| crystal | space group | system | theory | result |
|---|---|---|---|---|
| CoNi3Ge2Si2 | Pm | - | PBE | lattice constant a 5.251 Å; lattice constant b 3.366 Å; lattice constant c 5.835 Å; density 7.028 g/cm³; mean distance to the nearest neighbour 2.310 Å; β of the conventional cell 90.18 ° |
| HfSnS3Se | - | atomically thin sheet | r2SCAN | lattice constant a 3.687 Å; lattice constant b 12.89 Å; mean distance to the nearest neighbour 2.566 Å; height between the outermost atoms 3.218 Å; mean distance from Sn to its 6 nearest neighbours 2.610 Å; mean distance from Hf to its 6 nearest neighbours 2.590 Å |